- GeScBiTe4 in I-4m2: PET-OMat-S (machine-learned potential) (remark: doubtful: the cell and its end members may not have kept one structure) mixing enthalpy with respect to I4̄m2 GeSc₂Te₄ and I4̄m2 GeBi₂Te₄ 18.17 meV per atom